We ran PBEsol on the (110) surface plane of monoclinic Ba3Cu2Si4 (C2/m) (film 7.7 angstroms in thickness) and found that its calculated bandgap is 0.0 eV.

We ran PBEsol on the (10-10) surface plane of trigonal In2Au2Sn (P-3m1) (film 11.9 angstroms in thickness) and found that its surface energy is 0.9 J/m2.

When the (100) surface of LaIr2SnSb (P4/nmm) (4.4 Å film) is calculated with r2SCAN, the calculated bandgap is 0.0 eV.

We ran r2SCAN on the (10-10) surface plane of trigonal ScGaAl2O6 (P-3m1) (film 8.2 angstroms in thickness) and found that its surface energy is 1.3 J/m2.

When a neutral v_Ba center (site 2 of 2) in trigonal Ba3MgFe2O9 (P-3m1) (30 atoms/cell) is calculated with r²SCAN+rVV10 (remark: doubtful: the moment doesn't fit the electron count, so bands are partly filled on this k-mesh), the net μ_spin per cell is 1.044 Bohr magnetons and the maximum spin magnetic moment on a single atom is 2.236 Bohr magnetons.

We ran PET-OMAD-S (machine-learned potential) on a Zn_Ga center (site 3 of 4) in rhombohedral Ga4AlPSb4 (R3m) (1 out of 12) and found that its substitutional energy is 0.4 eV.

In the lab, Pd (Fm-3m) shows a work function of 5 eV (polycrystal, outgassed and annealed at high temperature in high vacuum). We ran HSEsol on the (0001) surface plane of rhombohedral Pd (R-3m) (film 6.8 angstroms in thickness) (remark: doubtful) and found that its work function is 5.4 eV.

We ran SevenNet-l3i5+D3(BJ) (machine-learned potential) on a Se_Sn center in tetragonal Sn6SiO8 (I-4m2) (1 out of 12) and found that its substitutional energy is 2.5 eV.

We ran r2SCAN on an Al_In center in tetragonal Ba4ZnIn2 (I4/mmm) (1 out of 8) and found that its density of states within about 0.4 eV of the Fermi energy is 0.887 states/eV per atom.

When orthorhombic YSc2PtGa3Ge2 (Amm2) is calculated with PBEsol (remark: without LO-TO splitting), the highest optical phonon frequency at Γ is 247 cm-1.

When the (100) surface plane of orthorhombic Co2Cu5 (Immm) (film 6.1 angstroms in thickness) is calculated with MS0, the maximum spin magnetic moment on a single atom is 1.956 Bohr magnetons.

We ran r²SCAN+SOC on rhombohedral Ta2Mo3 (R-3m) and found that its density of states within about 0.2 eV of the Fermi energy is 0.444 states/eV per atom.